Simulation summary

compound  space group  method  remark  magnetization M [μ_B/atom]
TiGeO4  I4_1md  r2SCAN+rVV10  -  0.00
CrSn8Ge7F48  Fmmm  r2SCAN0  the magnetic order is undecided  0.03
Zr3InN  Cmcm  LDA  -  0.00
SrNi4P3  P4/mmm  r²SCAN  -  0.00